DFT results

1. MgLu2GeO6 in R3, (0001) biaxial strain, ε = +2.4%: HSE06 theoretical electronic band gap 5.56 eV
2. Sn5Pb3O12 in P1: HISS theoretical electronic band gap 1.23 eV
3. RhSn2 in I4/mcm, (001) biaxial strain, ε = +2%: WC theoretical electronic band gap 0.00 eV; vs experimental value: unstrained RhSn2 (C16, I4/mcm): band gap 0 eV (a metal, no gap)
4. Ga2Al2N3As in Pmm2: HISS theoretical electronic band gap 0.00 eV
5. barium oxide in P63/mmc, under an applied pressure of 6 GPa: M08-HX theoretical electronic band gap 4.93 eV; vs experimental value: BaO (rocksalt, Fm-3m) at ambient pressure: band gap 4.0 eV
6. Al3AsSb2 in Imm2, under an applied pressure of 3 GPa: PBE0 theoretical electronic band gap 2.30 eV
7. Ag2PbO2 in C2/c, +2.4% biaxial strain in the (010) plane: HSE06 theoretical electronic band gap 2.35 eV
8. In2PbCl6 in R3: DD-r2SCANH+SOC theoretical electronic band gap 4.38 eV
9. Cs2SCl4IBr in I4mm: HSE06 theoretical electronic band gap 2.15 eV
10. In3GaAlSb5 in Cm: r2SCAN theoretical electronic band gap 0.37 eV
11. silver trifluoride in R-3c: r2SCAN theoretical electronic band gap 0.00 eV
12. Sr3Sc2O6 in I4/mmm, under biaxial strain of +2.4% in the (001) plane, other dimensions fixed: LDA theoretical electronic band gap 2.54 eV